First-principles data

| formula | space group | functional | remark | alloy formation enthalpy from the Fm-3m parent compounds TiC and HfC [meV atom⁻¹] |
|---|---|---|---|---|
| ordered Hf₀.₂₅Ti₀.₇₅C | Pm-3m | r2SCAN | doubtful: it includes the strain energy of another functional's geometry | 51.11 |